Computed values

Ru2CuAl3 (P4/mmm) was studied in PET-MAD-S 1.6 (machine-learned potential), where its lowest optical phonon at the zone centre (negative if imaginary) equals 120.5 cm⁻¹.

Mo4S5Se2Te (Pm) was studied in rVV10, where its lowest optical phonon at the zone centre (negative if imaginary) equals 74.66 cm⁻¹.